formula & space group & case & method & remark & top zone-centre optical mode [cm-1] \\
\hline
silver bismuth gallium sulfide Ag2BiGaS4 & I-42m, #121 & - & MACE-MPA-0 (machine-learned potential) & without LO-TO splitting & 293 \\
Mg3ZnTi2Si2O12 & P1, #1 & - & SevenNet-l3i5+D3(BJ) (machine-learned potential) & without LO-TO splitting & 976 \\
CdGeO3 & R-3c & at 10 GPa & PBEsol & without LO-TO splitting & 784 \\
C20H8Cl4N2 & P2_1/c, #14 & - & CHGNet 0.3.0+D3(BJ) (machine-learned potential) & without LO-TO splitting & 3144 \\